Calculated properties

[r²SCAN] Ge1 Mo3 Sn1 W3 (R3), on the lattice of Nb3Mo3SnGe: mean nearest-neighbour (NN) spacing = 2.589 Å, mean distance d_avg of the 14 nearest atoms from the W site = 2.971 Å
[r²SCAN] Ag2La3In (P4/mmm), on the lattice of Mg2La3In: mean nearest-neighbour (NN) spacing = 3.428 Å, mean distance d_avg of the 8 nearest atoms from the Ag site = 3.415 Å
[r²SCAN] Au1 In1 Sn2 (I4/mmm), on the lattice of AuAg2In: mean nearest-neighbour (NN) spacing = 2.891 Å, mean distance d_avg of the 12 nearest atoms from the Sn site = 2.964 Å
[r²SCAN] Cl6 K1 Mg1 P1 (P312), +3.6% biaxial strain in the (10-10) plane, other dimensions held: mean nearest-neighbour (NN) spacing = 2.471 Å, shortest bond length from P to its first coordination sphere = 2.262 Å, maximum distance from P to its first-shell neighbors = 2.670 Å
[r²SCAN] HfTiO4 (P21/m), on the lattice of HfSnO4: mean nearest-neighbour (NN) spacing = 1.968 Å, mean distance d_avg of the 7 nearest atoms from the Ti site = 2.126 Å
[HSE06] Al2PSb (R3m), +2.25% uniaxial strain along [0001], other dimensions held: mean nearest-neighbour (NN) spacing = 2.489 Å, shortest bond length from Al to its first coordination sphere = 2.403 Å, maximum distance from Al to its first-shell neighbors = 2.700 Å
[r²SCAN] Ta3ZrN4 (P-6m2), on the lattice of Ta3NbN4: mean nearest-neighbour (NN) spacing = 2.206 Å, mean distance d_avg of the 6 nearest atoms from the Zr site = 2.294 Å
[r²SCAN] P1 Se1 Ti1 (Immm), on the lattice of ZrPSe: mean nearest-neighbour (NN) spacing = 2.633 Å, mean distance d_avg of the 8 nearest atoms from the Ti site = 2.739 Å
[r²SCAN] Ag1 Cu4 Nb1 (F-43m), on the lattice of NbRuCu4: mean nearest-neighbour (NN) spacing = 2.510 Å, mean distance d_avg of the 16 nearest atoms from the Ag site = 2.814 Å
[r²SCAN] Cd1 P1 Rb1 (P4/nmm), on the lattice of RbZnP: mean nearest-neighbour (NN) spacing = 2.871 Å, mean distance d_avg of the 4 nearest atoms from the Cd site = 2.666 Å
[r²SCAN] Hf4CuGa (I422), on the lattice of Ta4CuGa: mean nearest-neighbour (NN) spacing = 2.620 Å, mean distance d_avg of the 15 nearest atoms from the Hf site = 3.036 Å
[r²SCAN] Ge1 Sb2 Se2 Te2 (R-3m), +2% biaxial strain in the (10-10) plane, other dimensions held: mean nearest-neighbour (NN) spacing = 2.913 Å, shortest bond length from Se to its first coordination sphere = 2.823 Å, maximum distance from Se to its first-shell neighbors = 3.187 Å